Q: What does DFT (PBEsol) give for HfO₂ (polar orthorhombic, No. 29) doped with Al and Nb on 6.25% and 6.25% of the cation sites respectively (lattice-matched to the polar phase's (001) plane under 0% biaxial strain, own minimum-energy orientation, cation disorder from a single Hf₂₈Al₂Nb₂O₆₄ SQS) (remark: not checked against measurements)?
A: The shortest pseudocubic lattice parameter is 4.980 Å, the intermediate axis length of the pseudocubic unit cell is 5.020 Å and the length of the longest pseudocubic cell edge is 5.230 Å.

Q: What does DFT (PBEsol) give for polar orthorhombic (Pca21) HfO₂ with Sr on 6.25% of the cation sites and compensating vacancies on 3.12% of the O sites (lattice-matched to the polar phase's (001) plane under 0% biaxial strain, own minimum-energy orientation, cation disorder from a single Hf₃₀Sr₂O₆₂ SQS) (remark: not checked against measurements)?
A: The shortest pseudocubic lattice parameter is 5.023 Å, the intermediate axis length of the pseudocubic unit cell is 5.093 Å and the length of the longest pseudocubic cell edge is 5.254 Å.

Task: estimate the r2SCAN+rVV10 result for Hf₀.₅Zr₀.₅O₂, polar orthorhombic Pca21 structure, O sublattice 1.56% vacant with no charge compensation (lattice-matched to the polar phase's (001) plane under 0% biaxial strain, own minimum-energy orientation, cation disorder from a single Hf₁₆Zr₁₆O₆₃ SQS) (remark: not checked against measurements).
Answer: shortest pseudocubic lattice parameter 5.040 Å, intermediate axis length of the pseudocubic unit cell 5.054 Å and length of the longest pseudocubic cell edge 5.249 Å

Q: What does r2SCAN+rVV10 give for monoclinic (P21/c) HfO2 with Ga on 9.38% of the cation sites and V on 9.38% of the cation sites (stress-free, one quasi-random Hf26Ga3V3O64 cell) (remark: not checked against measurements)?
A: The shortest pseudocubic lattice parameter is 5.063 Å, the intermediate axis length of the pseudocubic unit cell is 5.065 Å and the length of the longest pseudocubic cell edge is 5.323 Å.

Task: estimate the DFT (PBEsol) result for antipolar orthorhombic (Pbca) ZrO2 with Y on 6.25% of the cation sites and Nb on 6.25% of the cation sites (clamped to the polar phase's (001) plane at +2% biaxial strain, in its own lowest orientation, one quasi-random Zr28Y2Nb2O64 cell) (remark: not checked against measurements).
Answer: shortest pseudocubic lattice parameter 4.946 Å, intermediate axis length of the pseudocubic unit cell 5.160 Å and length of the longest pseudocubic cell edge 5.367 Å

Task: estimate the DFT (r2SCAN) result for monoclinic (P21/c) Hf0.5Zr0.5O2 with uncompensated vacancies on 3.12% of the O sites (clamped to the polar phase's (001) plane at -2% biaxial strain, in its own lowest orientation, one quasi-random Hf16Zr16O62 cell) (remark: not checked against measurements).
Answer: shortest pseudocubic lattice parameter 4.951 Å, intermediate axis length of the pseudocubic unit cell 5.156 Å and length of the longest pseudocubic cell edge 5.361 Å

Task: estimate the DFT (r2SCAN) result for monoclinic ZrO₂ of space group P21/c doped with V at a 6.25% cation-site fraction and N at a 3.12% anion-site fraction (fully relaxed Zr₃₀V₂O₆₂N₂ supercell, one special quasi-random structure) (remark: not checked against measurements).
Answer: shortest pseudocubic lattice parameter 5.152 Å, intermediate axis length of the pseudocubic unit cell 5.190 Å and length of the longest pseudocubic cell edge 5.334 Å

Q: What does DFT (r2SCAN) give for Hf₀.₅Zr₀.₅O₂ with the monoclinic P21/c structure, Tm acceptors on 12.5% of the cation sublattice, O-site vacancies (3.12%) providing charge compensation (fully relaxed Hf₁₄Zr₁₄Tm₄O₆₂ supercell, one special quasi-random structure) (remark: not checked against measurements)?
A: The shortest pseudocubic lattice parameter is 5.174 Å, the intermediate axis length of the pseudocubic unit cell is 5.217 Å and the length of the longest pseudocubic cell edge is 5.332 Å.

Task: estimate the r2SCAN+rVV10 result for the antipolar Pbca phase of HfO₂ with Si and Ce substituted on 6.25% and 6.25% of the cation sites, respectively (fully relaxed Hf₂₈Si₂Ce₂O₆₄ supercell, one special quasi-random structure) (remark: not checked against measurements).
Answer: shortest pseudocubic lattice parameter 5.011 Å, intermediate axis length of the pseudocubic unit cell 5.074 Å and length of the longest pseudocubic cell edge 5.220 Å

Q: What does DFT (LDA) give for Hf₀.₅Zr₀.₅O₂ (Pca2₁) doped with Sn at 6.25% of the cation sublattice (lattice-matched to the polar phase's (111) plane under -2% biaxial strain, own minimum-energy orientation, cation disorder from a single Hf₁₅Zr₁₅Sn₂O₆₄ SQS) (remark: not checked against measurements)?
A: The shortest pseudocubic lattice parameter is 4.965 Å, the intermediate axis length of the pseudocubic unit cell is 4.977 Å and the length of the longest pseudocubic cell edge is 5.155 Å.

Q: What does DFT (LDA) give for orthorhombic antipolar ZrO₂ (space group No. 61, Pbca) containing erbium on 6.25% of its cation sites and charge-balancing oxygen vacancies on 1.56% of its O sites (lattice-matched to the polar phase's (111) plane under +2% biaxial strain, own minimum-energy orientation, cation disorder from a single Zr₃₀Er₂O₆₃ SQS) (remark: not checked against measurements)?
A: The shortest pseudocubic lattice parameter is 5.051 Å, the intermediate axis length of the pseudocubic unit cell is 5.096 Å and the length of the longest pseudocubic cell edge is 5.251 Å.

Task: estimate the DFT (LDA) result for antipolar o-Hf₀.₅Zr₀.₅O₂ (Pbca) containing 3.12% Al and 3.12% Sc on a cation basis plus compensating V_O on 1.56% of the O sublattice (fully relaxed Hf₁₅Zr₁₅AlScO₆₃ supercell, one special quasi-random structure) (remark: not checked against measurements).
Answer: shortest pseudocubic lattice parameter 4.960 Å, intermediate axis length of the pseudocubic unit cell 5.013 Å and length of the longest pseudocubic cell edge 5.176 Å

Task: estimate the DFT (PBEsol) result for antipolar orthorhombic (Pbca) ZrO2 with V on 3.12% of the cation sites and N on 1.56% of the anion sites (stress-free, one quasi-random Zr31VO63N cell) (remark: not checked against measurements).
Answer: shortest pseudocubic lattice parameter 5.011 Å, intermediate axis length of the pseudocubic unit cell 5.064 Å and length of the longest pseudocubic cell edge 5.240 Å

Task: estimate the DFT (LDA) result for (Y, Cl)-codoped ZrO₂ in the antipolar Pbca structure (3.12% cation and 1.56% anion substitution, respectively) (fully relaxed Zr₃₁YO₆₃Cl supercell, one special quasi-random structure) (remark: not checked against measurements).
Answer: shortest pseudocubic lattice parameter 5.012 Å, intermediate axis length of the pseudocubic unit cell 5.052 Å and length of the longest pseudocubic cell edge 5.231 Å

Q: What does hybrid DFT (HSE06) give for monoclinic P21/c ZrO₂ co-doped with Si (3.12%) and Sn (3.12%) on the cation sublattice (fully relaxed Zr₃₀SiSnO₆₄ supercell, one special quasi-random structure) (remark: not checked against measurements)?
A: The shortest pseudocubic lattice parameter is 5.156 Å, the intermediate axis length of the pseudocubic unit cell is 5.163 Å and the length of the longest pseudocubic cell edge is 5.354 Å.

Task: estimate the DFT (PBEsol) result for antipolar orthorhombic (Pbca) ZrO2 with Mg on 6.25% of the cation sites and compensating vacancies on 3.12% of the O sites (clamped to the polar phase's (111) plane at 0% biaxial strain, in its own lowest orientation, one quasi-random Zr30Mg2O62 cell) (remark: not checked against measurements).
Answer: shortest pseudocubic lattice parameter 5.041 Å, intermediate axis length of the pseudocubic unit cell 5.106 Å and length of the longest pseudocubic cell edge 5.226 Å